| compound | space group | functional | volume [Å^3/atom] |
|---|---|---|---|
| hexagonal Sc$_{2}$Ni$_{9}$Ir | P$\bar{6}$m2, No. 187 | r2SCAN meta-GGA | 13.0 |